Simulation summary

HgSb$_4$S$_8$ (C2/c, #15)
functional: r²SCAN + SOC
energy separation of the spin-split valence bands: 0.00 meV
α (VB spin splitting): 0.00 eV Å
energy separation of the spin-split conduction bands: 0.00 meV
spin-splitting parameter α of the conduction band: 0.00 eV Å

CH4BaN6O4 (P-1)
functional: r²SCAN + SOC
energy separation of the spin-split valence bands: 0.00 meV
α (VB spin splitting): 0.00 eV Å
energy separation of the spin-split conduction bands: 0.00 meV
spin-splitting parameter α of the conduction band: 0.00 eV Å

PdNa$_2$F$_4$ (P2$_1$/c, #14)
functional: r²SCAN + SOC
energy separation of the spin-split valence bands: 0.00 meV
α (VB spin splitting): 0.00 eV Å
energy separation of the spin-split conduction bands: 0.00 meV
spin-splitting parameter α of the conduction band: 0.00 eV Å

SnIn$_2$Te$_4$ (I$\bar{4}$, #82)
functional: r²SCAN + SOC
energy separation of the spin-split valence bands: 140 meV
energy separation of the spin-split conduction bands: 20 meV
spin-splitting parameter α of the conduction band: 0.39 eV Å

Na$_2$VO$_6$P (P2$_1$/c, #14)
functional: r²SCAN + SOC
energy separation of the spin-split valence bands: 0.00 meV
α (VB spin splitting): 0.00 eV Å
energy separation of the spin-split conduction bands: 0.00 meV
spin-splitting parameter α of the conduction band: 0.00 eV Å

Mg3Si6As8 (P4332)
functional: r²SCAN + SOC
energy separation of the spin-split valence bands: 4 meV
energy separation of the spin-split conduction bands: 0.00 meV

NaTlPbCl6 (P-31c)
functional: r²SCAN + SOC
energy separation of the spin-split valence bands: 0.00 meV
α (VB spin splitting): 0.00 eV Å
energy separation of the spin-split conduction bands: 0.00 meV
spin-splitting parameter α of the conduction band: 0.00 eV Å

Bi3InSe6 (R3m)
functional: r²SCAN + SOC
energy separation of the spin-split valence bands: 72 meV
α (VB spin splitting): 1.2 eV Å
energy separation of the spin-split conduction bands: 69 meV
spin-splitting parameter α of the conduction band: 1.5 eV Å

CdBeSi$_2$P$_4$ (I$\bar{4}$, #82)
functional: r²SCAN + SOC
energy separation of the spin-split valence bands: 0.00 meV
energy separation of the spin-split conduction bands: 7 meV

N$_2$H$_3$I$_3$ (P2$_1$/m, #11)
functional: r²SCAN + SOC
energy separation of the spin-split valence bands: 0.00 meV
α (VB spin splitting): 0.00 eV Å
energy separation of the spin-split conduction bands: 0.00 meV
spin-splitting parameter α of the conduction band: 0.00 eV Å

In$_2$Au$_2$Se$_3$S (C2, #5)
functional: r²SCAN + SOC
energy separation of the spin-split valence bands: 150 meV
energy separation of the spin-split conduction bands: 25 meV
spin-splitting parameter α of the conduction band: 0.34 eV Å

Cu$_2$Se (dicopper selenide) (P4$_3$2$_1$2, #96)
functional: r²SCAN + SOC
energy separation of the spin-split valence bands: 43 meV
energy separation of the spin-split conduction bands: 0.00 meV
spin-splitting parameter α of the conduction band: 0.06 eV Å

Pb2UO2(TeO3)3 (P21/c)
functional: r²SCAN + SOC
energy separation of the spin-split valence bands: 0.00 meV
α (VB spin splitting): 0.00 eV Å
energy separation of the spin-split conduction bands: 0.00 meV
spin-splitting parameter α of the conduction band: 0.00 eV Å

ScY$_3$O$_6$ (R$\bar{3}$, #148)
functional: r²SCAN + SOC
energy separation of the spin-split valence bands: 0.00 meV
α (VB spin splitting): 0.00 eV Å
energy separation of the spin-split conduction bands: 0.00 meV
spin-splitting parameter α of the conduction band: 0.00 eV Å

Ti$_9$Na$_2$O$_{19}$ (C2/m, #12)
functional: r²SCAN + SOC
energy separation of the spin-split valence bands: 0.00 meV
α (VB spin splitting): 0.00 eV Å
energy separation of the spin-split conduction bands: 0.00 meV
spin-splitting parameter α of the conduction band: 0.00 eV Å

C$_{20}$H$_{24}$N$_2$O$_{10}$ (P$\bar{1}$, #2)
functional: r²SCAN + SOC
energy separation of the spin-split valence bands: 0.00 meV
α (VB spin splitting): 0.00 eV Å
energy separation of the spin-split conduction bands: 0.00 meV
spin-splitting parameter α of the conduction band: 0.00 eV Å